Simulation summary

Crystal, Space group, Case, Method, Remark, Result
Ag1 Ba1 Ge3, #107, -, MACE-MPA-0 (machine-learned potential), -, wavenumber of the lowest-lying optical phonon at the Brillouin zone centre (negative if imaginary) 64.09 1/cm
Ge2CdS2Te, P3m1, -, PET-OMAD-S (machine-learned potential), -, enthalpy of formation -0.3 eV per atom
Pt5 Sr1, #191, "+2.4% biaxial strain in the (10-10) plane, other dimensions held", r²SCAN, -, average nearest-neighbor distance 2.803 Å; shortest Sr–neighbor distance in the first coordination shell 3.150 Å; d_max from Sr to its first coordination shell 3.573 Å
Ba2AgP, R-3m, -, HSE, -, m_e* 0.33 m_0
F3 Fr1 K2, #164, +1.2% uniaxial strain along [0001], GGA-PBEsol, without LO-TO splitting, highest Γ-point phonon frequency 268 1/cm
Cu1 F4 Rh1, #65, -, rVV10, -, DOS near E_F (about ±0.2 eV) 0.421 states/eV per atom; spin polarisation of the electronic states near the Fermi level 1.17 %; largest local magnetic moment (spin contribution) 0.144 Bohr magnetons
Cs1 Cu3 S2, #12, on the lattice of TlCu3S2, GGA-PBEsol, -, theoretical band-gap energy 0.7 eV
Bi2 O7 Sn2, #12, at 12 GPa, r2SCAN+D3(BJ), -, static dielectric constant 30